First-principles data

Within PBE0-D3(BJ)//ωB97X-D3(BJ), gaseous Pt(OH) (name: hydroxoplatinum) (remark: not checked against measurements) is found to have an IE_v of 9.22 eV, an adiabatic ionisation potential (AIP) of 9.15 eV, a vertical electron affinity of 1.73 eV, an adiabatic electron affinity of 1.74 eV and a VDE of the anion of 1.80 eV.
Within r2SCAN ΔSCF, a Ga atom (neighbours O at 1.93, 1.93, 1.99 and 2.03 Å; H at 1.66 Å; nearest metal Zn at 3.12 Å; 1.66 Å from the defect) at an O vacancy holding two H (charge 0; as two H on metals; the missing O was bonded to 3 In and 1 Ga; nearest metals Ga at 1.9 Å, In at 2.3 Å, In at 2.3 Å, In at 2.4 Å and In at 3.5 Å) in amorphous In-Ga-Zn oxide (In:Ga:Zn = 5:1:3) (remark: not checked against measurements; a learned potential made the glass) is found to have a Ga 2p XPS binding energy shift vs. the mean over Ga atoms in the defect-free film of 0.13 eV.